aluminum rhodium vanadium oxide Al₂RhV₃O₁₂ (No. 12), germanium incorporated on the vanadium sublattice by DFT-r2SCAN -> full width at half height of the defect luminescence band at 300 K 0.44 eV, defect Huang-Rhys factor S 4.0
4H-SiC (No. 186), scandium incorporated on the silicon sublattice by DFT-r2SCAN -> full width at half height of the defect luminescence band at 300 K 0.40 eV, defect Huang-Rhys factor S 4.2
LuInS3 (Cmc21), P on S's site by r2SCAN+rVV10 -> full width at half height of the defect luminescence band at 300 K 0.40 eV, defect Huang-Rhys factor S 20.3